Calculated properties

Q: What does DFT (LDA) give for I substituting for Se (next to 3 W) in TaWS2Se2 [P3m1] (1 in 8) (remark: doubtful: the cells may differ in a second way, such as a distortion that only some of them made, so their differences needn't come from the stated change)?
A: The density of electronic states g(E) within roughly 0.4 eV on either side of the Fermi level is 0.377 states/eV per atom.